Calculations on the point defect Pt_Pd (next to 2 Al, 7 Pd and 4 Sc) in Sc2Pd5Al [Pbam] (substituted fraction x = 1/20) with r²SCAN yield a density of states within about 0.4 eV of the Fermi level of 0.495 states/eV per atom.